r2SCAN+rVV10 run on single Pb atom on suspended single-layer 1T-HfS2 with one V_S in the top face, where it lands from below (remark: this method missed its lab check) finished: height above the sheet's mid-plane = -3.18 Å